orthorhombic SnHfSrS4 (Pnma), carriers: electrons; HSE06 with spin-orbit coupling where it matters, at 300 K; conduction-band DOS effective mass from HSE06 1.24 m₀
tetragonal In2ICl (I-4m2), carriers: electrons; HSE06 with spin-orbit coupling where it matters, at 300 K; conduction-band DOS effective mass from HSE06 0.67 m₀